First-principles data

a Si dangling bond (backed by two Si and one O) near the interface of Al2O3 on Si(001) (0.6 Å into the Si from interface 1, the upper (001) face of Si against Al2O3, total charge 0, reaction: among the atoms of Si-H + HCl, a step that breaks Si-H and O-H and forms Si-Cl, Al-O and H-H) was studied in r2SCAN+rVV10 (remark: one path at one site in one model; not checked against measurements), where its energy of the initial state relative to the neutral passivated site alone and HCl in the gas equals -0.29 eV.